Computed values

GaIrRuMn (space group R3m, rhombohedral) by DFT-PBEsol => lattice constant a 4.214 Å, lattice constant c 10.32 Å
ditantalum boride (space group I4/mcm, tetragonal) by DFT-r2SCAN => lattice constant a 5.798 Å, lattice constant c 4.861 Å, density 15.15 g/cm³, mean distance to the nearest neighbour 2.463 Å, mean distance from B to its 10 nearest neighbours 2.470 Å [experimental value: a = 5.778 Å (tetragonal), density = 15.18 g/cm³ (C16, tetragonal, calculated from the unit cell)]
Ir5Y2P2 (space group P4/mmm, tetragonal) by DFT-r2SCAN => lattice constant a 4.089 Å, lattice constant c 8.701 Å
CuPd2Ta (space group I4/mmm, tetragonal) by DFT-r2SCAN => lattice constant a 3.866 Å, lattice constant c 7.768 Å, density 13.08 g/cm³, mean distance to the nearest neighbour 2.734 Å, shortest distance between two atoms 2.734 Å
Sn4ZrS10, two-dimensional (2D) nanosheet by DFT-r2SCAN => lattice constant a 3.672 Å, lattice constant b 16.08 Å, height between the outermost atoms 3.001 Å
GaCuZr (space group Pnma, orthorhombic), Fe on the Cu site, 1 in 8 by DFT-r2SCAN => lattice constant a 6.515 Å, lattice constant b 4.145 Å, lattice constant c 7.245 Å, mean distance from the doped site to its 10 nearest neighbours 2.715 Å, change in volume per atom -0.275 %
AgPd14Mn (space group P4/mmm, tetragonal) by DFT-r2SCAN => lattice constant a 5.535 Å, lattice constant c 7.861 Å
InTi2N MAX phase by DFT-r2SCAN => lattice constant a 3.070 Å, lattice constant c 14.01 Å, density 6.519 g/cm³, mean distance to the nearest neighbour 2.314 Å, shortest distance between two atoms 2.095 Å [experimental value: a = 3.07, c = 13.97 Å (hexagonal), density = 6.54 g/cm³ (hexagonal, X-ray density)]
Pd3Ru3Ta2 (space group Pmmm, orthorhombic), Ni on the Pd site (next to 2 Pd, 6 Ru and 4 Ta), 1 in 12 by DFT-r2SCAN => lattice constant a 3.883 Å, lattice constant b 3.991 Å, lattice constant c 7.565 Å, mean distance from the doped site to its 12 nearest neighbours 2.712 Å, change in volume per atom -0.774 %
CuMoTiZr (space group F-43m, cubic), Hf on the Ti site, 1 in 8 by DFT-r2SCAN => lattice constant a 6.426 Å, mean distance from the doped site to its 8 nearest neighbours 2.821 Å, change in volume per atom 1.007 %
AlZnPdRh (space group P4mm, tetragonal), Ag on the Rh site, 1 in 8 by DFT-r2SCAN (remark: doubtful: the cell may not be fully relaxed) => lattice constant a 3.033 Å, lattice constant c 5.981 Å
FeLa2LiO6 (space group R-3, rhombohedral) by DFT-HSE06 (remark: not the ground state) => lattice constant a 5.448 Å, lattice constant c 13.05 Å
AgNaCl6 (space group P-1, triclinic), S on the Cl site (3-fold site), 1 in 24 by r²SCAN+D3(BJ) => lattice constant a 4.072 Å, lattice constant b 6.745 Å, lattice constant c 8.365 Å, mean distance from the doped site to its nearest neighbour 2.282 Å, change in volume per atom 0.603 %
MnGa2Se4 (space group I-4), Al substituting for Mn, 1 in 5 by DFT-r2SCAN => lattice constant a 5.672 Å, lattice constant c 10.90 Å, mean distance from the doped site to its 4 nearest neighbours 2.424 Å, change in volume per atom -0.527 %
LaAu5 (space group P6/mmm), Zn substituting for Au (6-fold site), 3.33% Zn by DFT-r2SCAN => lattice constant a 5.599 Å, lattice constant c 4.642 Å, mean distance from the doped site to its 6 nearest neighbours 2.703 Å, change in volume per atom -0.403 %
Na3TeH (space group P6_3/mmc, hexagonal), S on the Te site, 1 in 6 by DFT-r2SCAN => lattice constant a 6.578 Å, lattice constant c 5.443 Å, mean distance from the doped site to its 12 nearest neighbours 3.242 Å, change in volume per atom -3.279 %
Ir3S8 (space group R-3, rhombohedral) by DFT-r2SCAN => lattice constant a 7.987 Å, lattice constant c 9.969 Å
lanthanum scandium oxide (space group P2_1/m, monoclinic) by DFT-HSE06 => lattice constant a 6.137 Å, lattice constant b 3.994 Å, lattice constant c 6.774 Å
Cu2ZnSnS4 (space group I-42m), Se substituting for Zn, 1 in 4 by DFT-HSE06 => lattice constant a 5.495 Å, lattice constant c 10.94 Å, mean distance from the doped site to its 4 nearest neighbours 2.660 Å, change in volume per atom 2.219 %
Sr3V2O8 (space group R-3m), As substituting for V, 1 in 4 by DFT-r2SCAN => lattice constant a 5.604 Å, lattice constant c 20.11 Å, mean distance from the doped site to its 4 nearest neighbours 1.690 Å, change in volume per atom -0.249 %
In4N2PAs (space group Pmm2, orthorhombic), Sn on the P site, 1 in 4 by DFT-r2SCAN => lattice constant a 3.946 Å, lattice constant b 7.541 Å, lattice constant c 5.688 Å, mean distance from the doped site to its 4 nearest neighbours 2.759 Å, change in volume per atom 1.922 %
MgVO3 (space group Cmcm), Nb substituting for Mg, 1 in 6 by DFT-PBEsol => lattice constant a 5.274 Å, lattice constant b 10.19 Å, lattice constant c 5.259 Å, mean distance from the doped site to its 5 nearest neighbours 2.019 Å, change in volume per atom 1.948 %
copper disulphide (space group R-3m, rhombohedral) by DFT-r2SCAN => lattice constant a 3.655 Å, lattice constant c 13.35 Å
MgFe2O4 (space group P2/m), Cd substituting for Fe, 1 in 8 by DFT-PBEsol => lattice constant a 5.222 Å, lattice constant b 3.096 Å, lattice constant c 5.268 Å, mean distance from the doped site to its 4 nearest neighbours 2.144 Å, change in volume per atom 2.423 %
AlGa3P4 (space group I2_12_12_1, orthorhombic), Si on the P site (next to 1 Al and 3 Ga), 1 in 16 by DFT-r2SCAN => lattice constant a 5.447 Å, lattice constant b 5.448 Å, lattice constant c 22.06 Å, mean distance from the doped site to its 4 nearest neighbours 2.402 Å, change in volume per atom 0.613 %
MoCo2Si3 (space group R3m, rhombohedral), Ge on the Si site (site 1 of 3), 1 in 12 by DFT-r2SCAN => lattice constant a 3.818 Å, lattice constant c 19.06 Å, mean distance from the doped site to its 10 nearest neighbours 2.594 Å, change in volume per atom 0.710 %
SnCd3Te4 (space group I-42m, tetragonal), Sb on the Sn site, 1 in 4 by DFT-r2SCAN => lattice constant a 6.799 Å, lattice constant c 13.12 Å, mean distance from the doped site to its 4 nearest neighbours 3.024 Å, change in volume per atom -0.134 %
PdGeSe3 (space group C2/m, monoclinic), Si on the Ge site, 1 in 6 by r²SCAN+rVV10 => lattice constant a 14.74 Å, lattice constant b 3.625 Å, lattice constant c 9.485 Å, mean distance from the doped site to its 4 nearest neighbours 2.291 Å, change in volume per atom -0.275 %
Sn6PtSr2 (space group P-3m1, trigonal) by DFT-r2SCAN => lattice constant a 6.808 Å, lattice constant c 6.050 Å, density 7.403 g/cm³, mean distance to the nearest neighbour 2.913 Å, shortest distance between two atoms 2.758 Å
RhMg2Sr (space group Cmcm, orthorhombic), Li on the Mg site, 1 in 16 by DFT-r2SCAN => lattice constant a 4.327 Å, lattice constant b 11.19 Å, lattice constant c 8.055 Å, mean distance from the doped site to its 6 nearest neighbours 2.831 Å, change in volume per atom -0.414 %
B3Si (space group Imma, orthorhombic), O on the B site (site 2 of 4), 1 in 48 by DFT-r2SCAN => lattice constant a 8.369 Å, lattice constant b 12.62 Å, lattice constant c 6.144 Å, mean distance from the doped site to its 6 nearest neighbours 2.112 Å, change in volume per atom -0.415 %
Ni5Si2 (space group Cccm, orthorhombic) by DFT-r2SCAN => lattice constant a 5.655 Å, lattice constant b 11.02 Å, lattice constant c 4.866 Å, density 7.660 g/cm³, mean distance to the nearest neighbour 2.272 Å, shortest distance between two atoms 2.246 Å [experimental value: Ni5Si2 (hexagonal, P321): density = 7.58 g/cm³]